Computed values

A Cl substitutional on O (ClO) in Tl2SrO2 (#166) was studied in a hydrogen-like model (on r2SCAN+rVV10's band mass) (remark: a hydrogen-like estimate), where its Cl's donor level below the conduction-band bottom, by HSE06 equals 0.01 eV and its defect's deepest level by HSE06, from the nearer band edge equals 0.01 eV. Within the study of a defect in HSE06 (with r2SCAN+rVV10's lattice and size correction), a Cl substitutional on S (ClS) in MgCd2BeS4 (#82) is found to have a Cl's donor level below the conduction-band bottom, by HSE06 of 0.19 eV, a defect's acceptor level by HSE06, above the valence-band top of 3.17 eV and a defect's deepest level by HSE06, from the nearer band edge of 0.19 eV.